First-principles data

With DFT (r2SCAN), we obtain for Zn4P6ON12 (I-43m) a net magnetic moment μ of 0.00 μB per atom.
Calculations on hexagonal W7MoSe16 (P-6m2) with r2SCAN+rVV10 yield a bulk modulus B_0 of 52 GPa.